Y3Ru2Ge3 (Cmcm) | DFT (r2SCAN) | ⟨V_Bader⟩(Y): 16.1 Å³ | ⟨V_Bader⟩(Ru): 22.5 Å³ | ⟨V_Bader⟩(Ge): 22.5 Å³
InMnF₃ (Ama2, #40) | r²SCAN+U | main component V_zz of the EFG tensor at Mn: 4.06 ×10²¹ V/m² | EFG asymmetry (Mn): 0.81 | magnitude of the Mn quadrupole coupling constant: 32.4 MHz | Mn NQR frequency ν_NQR (highest line): 8.85 MHz | main component V_zz of the EFG tensor at In: -12.4 ×10²¹ V/m² | EFG asymmetry (In): 0.51